DFT results

When scandium monosilicate (201̄) (space group C2/c, no. 15) is calculated with r2SCAN, the VBM depth below vacuum is 6.71 eV. We ran r2SCAN+U on ABW-type CsFeSiO₄ (100) and found that its VBM depth below vacuum is 5.22 eV. We ran r2SCAN on the (111̄) surface plane of cesium titanium sulfide (Cs₃TiS₃) (space group C2/m, no. 12) and found that its VBM depth below vacuum is 1.11 eV. When the (001) surface plane of cesium indium hydride (CsInH₄) (space group Pnma, no. 62) is calculated with r2SCAN, the VBM depth below vacuum is 6.24 eV. When TiSi₂O₆ (001) (space group C2, no. 5) is calculated with r2SCAN, the VBM depth below vacuum is 8.41 eV. We ran r2SCAN on lead metaborate (101̄) (space group P2/c, no. 13) and found that its VBM depth below vacuum is 5.20 eV. We ran r2SCAN on the (110) surface of ThTaN3 (space group Pm-3m) and found that its VBM depth below vacuum is 5.15 eV. We ran r2SCAN on the (110) surface of PtGe3O8 (space group P-421m) and found that its VBM depth below vacuum is 7.24 eV. We ran r2SCAN+rVV10 on orthorhombic palladium disulfide (001) (space group Pbca, no. 61) and found that its VBM depth below vacuum is 5.07 eV. We ran r2SCAN+rVV10 on SrLuMgGa₂Se₆F (21̄1̄2) (space group P312, no. 149) and found that its VBM depth below vacuum is 6.23 eV. When Lu₅Se₆S₂ (100) (space group P4₃32, no. 212) is calculated with r2SCAN, the VBM depth below vacuum is 5.67 eV. When Sr₃Ga₃Ge₂SbO₁₄ (101̄0) (space group P321, no. 150) is calculated with r2SCAN, the VBM depth below vacuum is 6.27 eV. We ran r2SCAN+D4 on P₂Te₃O₁₄ (0001) (space group R3̄m, no. 166) and found that its VBM depth below vacuum is 9.87 eV. We ran r2SCAN+rVV10 on germanium(II) bromide (001) (space group Pnma, no. 62) and found that its VBM depth below vacuum is 6.11 eV. When the (110) surface plane of magnesium cadmium sulfide (Mg₂CdS₃) (space group I4/mmm, no. 139) is calculated with r2SCAN, the VBM depth below vacuum is 5.39 eV. When the (0001) surface of YInSe2 (space group R-3m) is calculated with r2SCAN+rVV10, the VBM depth below vacuum is 4.47 eV. We ran r2SCAN+U+rVV10 on CaCuGe₂O₆ (010) (space group C2/c, no. 15) and found that its VBM depth below vacuum is 7.08 eV. When the (001) surface plane of HfReO₄(AsO₄) (space group P2₁/m, no. 11) is calculated with r2SCAN+rVV10, the VBM depth below vacuum is 8.80 eV. We ran r2SCAN+U+rVV10 on the (102) surface plane of sodium chromium fluoride (NaCrF₆) (space group P4₂/mcm, no. 132) and found that its VBM depth below vacuum is 8.72 eV. When the (101) surface of AlOF (space group Pnma) is calculated with r2SCAN, the VBM depth below vacuum is 9.37 eV. We ran r2SCAN on the (101) surface plane of strontium aluminum carbide (SrAl₂C₂) (space group Fddd, no. 70) and found that its VBM depth below vacuum is 3.14 eV. When the (001) surface of Pa2GeO6 (space group P-1) is calculated with r2SCAN+rVV10, the VBM depth below vacuum is 6.18 eV. We ran r2SCAN on the (100) surface plane of strontium ruthenium oxide (Sr₂Ru₃O₈) (space group C2/m, no. 12) and found that its VBM depth below vacuum is 1.72 eV. We ran r2SCAN on monoclinic monocalcium gallate (100) and found that its VBM depth below vacuum is 6.05 eV.